First-principles data

Formula; Space group; Case; Functional; Remark; Surface energy per unit area [J/m²]
ScHfP2; R-3m; (10-10) surface, 5.3 Å film; optB88-vdW; doubtful: it includes the strain energy of another functional's geometry; 2.21